Task: estimate the r2SCAN+rVV10 result for H2O adsorbed on a full inhibitor layer of diethyl sulfide (bound by Et2S → C2H5S* + C2H5*; 2.7 per nm²) on W (110), bare (1.48 nm² cell) (remark: the reference surface relaxed to a lower form).
Answer: supercell dipole moment change due to adsorption, positive when the positive end points to the vacuum -0.15 e Å, ΔΦ 0.18 eV, ZPE correction to the adsorption energy 0.06 eV and ΔS_ads (harmonic, 250 °C, 1 bar) -128 J/(mol K)

Task: estimate the r2SCAN+rVV10 result for the reaction [C6H8]H* + RuO4 → [C6H8]ORuO2(OH)* at a full inhibitor layer of 1-hexyne (bound by BuCCH → C6H9* + ½ H2; 6.3 per nm²) on Ru (0001), bare (1.57 nm² cell) (remark: an unconfirmed saddle).
Answer: reacting H···O separation at the transition state 1.10 Å, reacting C···O separation at the transition state 2.27 Å and reacting C···H separation at the transition state 1.49 Å

Task: estimate the r2SCAN+rVV10 result for HfCl4 adsorbed on a full inhibitor layer of (dimethylamino)trimethylsilane (bound by SiMe3(NMe2) + H* → SiC3H9* + C2H7N; 3.1 per nm²) on hydroxylated monoclinic HfO2(-111), with 2.3 terminal OH and 2.3 bridging OH per nm² (1.31 nm² cell) (remark: not checked against measurements).
Answer: ΔE_ads for the molecularly adsorbed state (negative = stable) -0.34 eV

Q: What does r2SCAN+rVV10 give for the reaction [C5H14NSi]* + InCp → C5H5* + [C5H14NSi]In* (InCp = (cyclopentadienyl)indium) at a full inhibitor layer of (dimethylamino)trimethylsilane (bound by SiMe3(NMe2) → SiC5H14N* + ½ H2; 2.0 per nm²) on bare Mo(110) (1.54 nm² cell) (remark: not checked against measurements; from a constrained structure, not a true saddle)?
A: The ΔE‡ relative to the separated reactants is 0.37 eV and the ΔE‡ (from the adsorbed state) is 0.79 eV.

Task: estimate the rev-vdW-DF2//r2SCAN+rVV10 result for the reaction F* + MoCl5 → Cl* + MoFCl4 on TiN(111), with a full layer of F in the places of the next N (0.93 nm² cell) (remark: r2SCAN+rVV10 missed its lab check on barriers; an approximate top, which may be no true saddle).
Answer: ΔE‡ (from the adsorbed state) 1.21 eV and ΔE‡ relative to the separated reactants 0.65 eV

Q: What does RPBE//r2SCAN+rVV10 give for the reaction Ru(EtCp)(dmpd) → Ru(EtCp)* + dmpd* (Ru(EtCp)(dmpd) = (2,4-dimethylpentadienyl)(ethylcyclopentadienyl)ruthenium) on clean C54-TiSi2(001) (1.57 nm² cell) (remark: r2SCAN+rVV10 missed its lab check on barriers; a higher saddle may lie on the way; the saddle may be that of another motion; the slab has a lower form)?
A: The ΔE‡ relative to the separated reactants is 0.12 eV.

Task: estimate the transition-state theory on optB88-vdW//r2SCAN+rVV10 (no better than guessing on published processes) result for the initial uptake of bis(ethylcyclopentadienyl)ruthenium with no inhibitor on bare NiSi(010), in the setting Pnma, whose b is the shortest axis versus methylated amorphous SiO2 (a model of SiOCH), with 2.8 Si-CH3 and 1.4 OH per nm² (precursor at 10 Pa) (remark: r2SCAN+rVV10 missed its lab check on sticking probabilities; first steps on ideal surfaces, not a film's selectivity; one patch of a glass that a learned potential made; the slab has a lower form; the slab may have a lower form; this approach missed its lab check on selectivity; uptake on NiSi(010) may be too high; uptake on SiOCH may be too high).
Answer: orders of magnitude in uptake-rate ratio, NiSi(010) over SiOCH, at 250 °C 14.7 and orders of magnitude in uptake-rate ratio, NiSi(010) over SiOCH, at 350 °C 12.4

Task: estimate the transition-state theory on optB88-vdW//r2SCAN+rVV10 (no better than guessing on published processes) result for the initial uptake of methoxo(methyl)bis(methylcyclopentadienyl)hafnium with no inhibitor on bare Ru(0001) versus amorphous HfO2 with 6.7 OH per nm² (precursor at 10 Pa) (remark: r2SCAN+rVV10 missed its lab check on sticking probabilities; first steps on ideal surfaces, not a film's selectivity; one patch of a glass that a learned potential made; this approach missed its lab check on selectivity; uptake on HfO2 may be too low; uptake on Ru(0001) may be too high).
Answer: lg of the substrate-to-substrate uptake rate ratio, Ru(0001) divided by HfO2, T = 350 °C 2.8

Q: What does transition-state theory on r2SCAN+rVV10 give for the reaction Si-H* + Mo(NtBu)2(NMe2)2 → Si-NMe2* + MoH(NtBu)2(NMe2) (Mo(NtBu)2(NMe2)2 = bis(tert-butylimido)bis(dimethylamido)molybdenum) on Si(100)-(2×1), with one H on each dimer atom (2.36 nm² cell, gas at 10 Pa) (remark: this method missed its lab check on sticking probabilities; a lower path may exist; with estimated vibrations)?
A: The log10 of the prefactor of the reaction from the adsorbed state in s⁻¹ at 250 °C is 13.3 and the log10 of the first-order rate constant for reaction of the adsorbed species, in s⁻¹, at 250 °C is 4.4.

Q: What does r2SCAN+rVV10 give for the reaction Ru(EtCp)2 → C14H17Ru* + H* (by C-H scission; Ru(EtCp)2 = bis(ethylcyclopentadienyl)ruthenium) at a full inhibitor layer of 1,2,4-triazole (bound by triazole → C2H2N3* + ½ H2; 5.4 per nm²) on Cu (111), bare (1.48 nm² cell) (remark: the inhibitors move aside, over an unknown barrier)?
A: The Bader net atomic charge of the reacting C at the saddle point is -0.17 e and the Bader net atomic charge of the reacting H at the saddle point is -0.15 e.

Task: estimate the transition-state theory on optB88-vdW//r2SCAN+rVV10 result for H2 adsorbed on disordered RuO2 layer on Ru(0001), with 3.8 OH per nm² (a model of ruthenium's native oxide), carrying the product of WF6 → WF5* + F* (with further changes of bonds) (1.57 nm² cell, gas at 10 Pa) (remark: not checked against measurements; its electronic state is in doubt; one patch of a glass that a learned potential made; the precursor's own reaction is doubtful).
Answer: log10(equilibrium coverage) of the molecularly adsorbed species at 250 °C, as a fraction of sites and with reactions neglected -7.8

Q: What does ωB97M-V//r2SCAN+rVV10 give for bis(ethylcyclopentadienyl)ruthenium adsorbed on a full inhibitor layer of pinacolborane (bound by HBpin + H* → BC6H12O2* + H2; 1.7 per nm²) on amorphous Si3N4 with 4.3 NH2 and 4.3 NH per nm² (1.16 nm² cell) (remark: not checked against measurements; one patch of a glass that a learned potential made; the slab has a lower form)?
A: The ΔE_ads for the molecularly adsorbed state (negative = stable) is -0.90 eV.

Q: What does rev-vdW-DF2//r2SCAN+rVV10 give for acetic acid adsorbed on bare c-TaN(100) (distorted) (1.54 nm² cell) (remark: not checked against measurements; a structure isn't fully relaxed; its electronic state is in doubt; the ideal slab's distortion is peculiar to this cell)?
A: The ΔE_ads for the molecularly adsorbed state (negative = stable) is -1.46 eV.

Task: estimate the transition-state theory on HSE06-D3(BJ)//r2SCAN+rVV10 result for the reaction O-H* + Ru(tmm)(CO)3 → O-Ru(CO)3(tmm·H)* (Ru(tmm)(CO)3 = tricarbonyl(trimethylenemethane)ruthenium) at a full inhibitor layer of (dimethylamino)trimethylsilane (bound by SiMe3(NMe2) + H* → SiC3H9* + C2H7N; 2.3 per nm²) on hydroxylated rutile SnO2(110), with 4.7 terminal OH and 4.7 bridging OH per nm² (1.29 nm² cell, gas at 10 Pa) (remark: not checked against measurements; from a constrained structure, not a true saddle; other bonds change too; sensitive to the slab's thickness; the final products' energy is unknown; with estimated vibrations).
Answer: log10 of net reaction events per site per second at 150 °C, disregarding competing reactions -38.0, log10 of net reaction events per site per second at 250 °C, disregarding competing reactions -30.9 and log10 of net reaction events per site per second at 350 °C, disregarding competing reactions -26.0

Task: estimate the transition-state theory on rev-vdW-DF2//r2SCAN+rVV10 result for the reaction [C8H18O3P]* + Mo(CO)6 → [C8H18O3P]Mo(CO)5* + CO at a full inhibitor layer of octylphosphonic acid (bound by OctPO3H2 + OH* → PC8H18O3* + H2O; 4.1 per nm²), less one molecule per cell, on amorphous SiO2 with 4.1 OH per nm² (1.45 nm² cell, gas at 10 Pa) (remark: not checked against measurements; an unconfirmed saddle; one patch of a glass that a learned potential made; the reference layer relaxed to a lower form; the slab has a lower form; with estimated vibrations).
Answer: Arrhenius activation energy referenced to the adsorbed state at 250 °C 2.01 eV, log10 of the first-order rate constant for reaction of the adsorbed species, in s⁻¹, at 250 °C -7.2, log10(k_rev/s⁻¹) at 250 °C 9.3 and log10 of the reactive sticking probability at 250 °C -20.6

Task: estimate the HSE06-D3(BJ)//r2SCAN+rVV10 result for the reaction Ru(tmm)(CO)3 → Ru(tmm)(CO)2* + CO (Ru(tmm)(CO)3 = tricarbonyl(trimethylenemethane)ruthenium) at a full inhibitor layer of 3-hexyne (bound by hexyne + H* → C6H11*; 2.8 per nm²) on native oxide of Co metal (wurtzite CoO(0001) model, 5.7 bridging OH groups per nm²) (1.40 nm² cell) (remark: not checked against measurements; from a constrained structure, not a true saddle).
Answer: ΔE‡ relative to the separated reactants 4.16 eV, ΔE‡ (from the adsorbed state) 4.53 eV and inhibitor-induced shift in transition-state energy (inhibited minus uninhibited surface, each at its best site) 2.98 eV